Compound, Space group, Method, Formation energy [eV per atom], experiment
Ca2AuBi, Amm2, r2SCAN+rVV10, -0.9, -
half-Heusler IrZrAs, -, r2SCAN, -1.1, -
MnTcO3, R3c, HSE06, -1.7, -
double perovskite MoNiBa₂O₆, -, HSE06, -2.4, -
FePb₂SbO₆, #146, r2SCAN, -1.5, -
CaPbF₆ (calcium lead fluoride), #225, HSE06, -2.8, -
Mn₂Fe₂Zn intermetallic, #129, r2SCAN, 0.0, -
MnP₂O₆, #121, PBE, -2.0, -
CeCoGa intermetallic, #189, PBE, -0.5, -
TiRh₂Zn intermetallic, #225, r2SCAN, -0.9, -
HgMoO4, C2/c, r2SCANh, -1.5, -
Zr3O, Im-3, PBE, -1.2, -
Ni₇O₈ (nickel oxide), #123, r2SCAN+U, -1.1, -
La₂Mn₂O₇ (lanthanum manganese oxide), #36, r2SCAN, -2.9, -
LaBiS₃ (lanthanum bismuth sulfide), #11, HSE06+D3, -1.5, -
LiFe₂Cl₆ (lithium iron chloride), #43, r2SCAN+rVV10, -1.4, -
Rb2CuTi2F12, P-1, r2SCAN+U, -3.2, -
NbBe₂H₉ (niobium beryllium hydride), #174, r2SCAN, 0.0, -
InP₃ (indium phosphide), #166, r2SCAN+rVV10, -0.2, -
K3LuV2O8, P-3m1, r2SCAN, -2.8, -
K₂PtCl₄ (potassium platinum chloride), #123, r2SCAN+rVV10, -1.6, formation enthalpy -1064 kJ/mol
Na₅MnO₄ (sodium manganese oxide), #31, r2SCAN, -1.6, -
BaZnS₂ (barium zinc sulfide), #156, r2SCAN+rVV10, -1.4, -
HgNiF₆ (mercury nickel fluoride), #166, r2SCAN, -1.7, -